crystal, symmetry, system, functional, zero phonon line (electron capture at charge 0) [eV], relaxation energy (electron capture at charge 0) [eV], mean phonon energy (electron capture at charge 0) [meV], lower bound on the Huang Rhys factor (electron capture at charge 0), classical barrier to nonradiative capture (electron capture at charge 0) [eV], emission peak if radiative (electron capture at charge 0) [eV]
RbCdCl3, Pnma, "O on Cl's site, site 4c at 0.47 0.25 0.1", r²SCAN+rVV10 with HSE06 band edges, 2.98, 1.27, 23, 54.9, 0.58, 1.71